Formula, Symmetry, Method, Remark, Result
Ca2AlCrF10, P-1, PBEsol+U, doubtful, directionally averaged hole effective mass (harmonic mean) 7.001 m_0
silver copper aluminum telluride (AgCuAl₂Te₄), "I4̄2m, #121", r2SCAN meta-GGA, -, directionally averaged hole effective mass (harmonic mean) 0.289 m_0
AgPbI3, Cmc21, DFT-LDA, -, directionally averaged hole effective mass (harmonic mean) 1.415 m_0
Na₂ZrTeO₆, "R3̄, #148", GGA-PBEsol, -, directionally averaged hole effective mass (harmonic mean) 2.813 m_0; modulus of rigidity (Hill average) 72.77 GPa; VRH-averaged elastic modulus E 185.9 GPa; C11 262.1 GPa; C12 77.17 GPa
Sr6SiGeN6, R3, GLLB-SC, -, directionally averaged hole effective mass (harmonic mean) 0.948 m_0
calcium manganese fluoride (CaMnF₆), "C2/m, #12", GGA-PBEsol, doubtful, directionally averaged hole effective mass (harmonic mean) 6.376 m_0
magnesium gold fluoride (MgAu₂F₈), "C2/m, #12", r2SCAN+D3(BJ), doubtful, directionally averaged hole effective mass (harmonic mean) 4.666 m_0
HgSrO2, R-3m, GGA-PBEsol, -, directionally averaged hole effective mass (harmonic mean) 1.208 m_0